{"formula": "CaAu2Zn4", "sg": "P42/mnm", "xc": "r²SCAN", "Ca-3d N(EF) per eV per Ca atom": 0.39, "Au-5d N(EF) per eV per Au atom": 0.045, "Zn-3d N(EF) per eV per Zn atom": 0.006}
{"formula": "BaCa₂Mg", "sg": "P4mm, no. 99", "xc": "r²SCAN", "resistivity–mean free path product along the worst axis [×10⁻¹⁶ Ω m²]": 34.5}
{"formula": "Ba₂ZnFeO₆", "sg": "Fm-3m, no. 225", "xc": "r2SCAN+U", "C11 [GPa]": 171, "C12 [GPa]": 102, "C44 [GPa]": 73.8}
{"formula": "Sc₂Rh₅InSi₂", "sg": "P4/mbm, no. 127", "xc": "r²SCAN", "Sc 3d orbital occupancy per atom": 1.7, "occupied Sc 3d band centre relative to EF [eV]": -2.80, "Rh 4d orbital occupancy per atom": 8.4, "occupied Rh 4d band centre relative to EF [eV]": -3.15, "In 5s orbital occupancy per atom": 1.1, "occupied In 5s band centre relative to EF [eV]": -6.68}